According to DFT (LDA), Cu3AsSe4 [No. 215] has a formation energy of -0.12 eV per atom. In the lab, Cu3AsSe4 (I-42m) shows a formation enthalpy of -157.2 kJ/mol, or -0.2037 eV/atom (298 K, EMF). According to DFT (LDA), Ge6S3Se2Te [No. 8] (remark: doubtful: it includes the strain energy of another functional's geometry) has a formation energy of -0.26 eV per atom. According to hybrid DFT (HSE06), FeCoSi [Pnma] (remark: doubtful: it includes the strain energy of another functional's geometry) has a formation energy of -0.15 eV per atom. At the BEEF-vdW level, ZrNbN2 [No. 186] shows a formation energy of -1.23 eV per atom. According to DFT (PBEsol), Hf4Ti8BiSb3 [No. 8] has a formation energy of -0.38 eV per atom. At the BLYP level, Nb4VRu [No. 123] (remark: doubtful: it includes the strain energy of another functional's geometry) shows a formation energy of -0.08 eV per atom. At the PET-OMat-S (machine-learned potential) level, Co2Ru4Ge2Si [No. 38] shows a formation energy of -0.11 eV per atom. At the DFT (PBEsol) level, Ti15In6Bi2As [No. 69] shows a formation energy of -0.26 eV per atom. At the DFT (PBEsol) level, La2IrPd [No. 225] shows a formation energy of -0.64 eV per atom. At the DFT (PBEsol) level, V2TiGa2 [No. 127] shows a formation energy of -0.25 eV per atom. According to AM05, Ti2TaNbCo4Al4 [No. 8] (remark: doubtful: it includes the strain energy of another functional's geometry) has a formation energy of -0.33 eV per atom. According to optB88-vdW, In2Te [C2/m] (remark: doubtful: it includes the strain energy of another functional's geometry) has a formation energy of -0.19 eV per atom. As measured, In2Te (phase not stated) has a formation enthalpy of -19 kcal/mol (298 K). According to mBEEF, Ag3TeSe4 [No. 31] (remark: doubtful: it includes the strain energy of another functional's geometry) has a formation energy of 0.01 eV per atom. At the vdW-DF3-opt1 level, TaW2Mo [No. 71] (remark: doubtful: it includes the strain energy of another functional's geometry) shows a formation energy of -0.12 eV per atom. According to DFT (r2SCAN), TiVO4 [No. 109] has a formation energy of -2.99 eV per atom. According to MACE-MPA-0 (machine-learned potential), Cu2HfTe3 [No. 12] has a formation energy of -0.49 eV per atom.